Calculated properties

## Li3DyHo2Te6 [C2/m]
HSE06 results
remark: 4f levels left out
theoretical energy band gap: 1.55 eV

## Ce3Pa2PuN6 [C2/m]
r2SCAN results
magnetic moment per atom: 0.00 μB/atom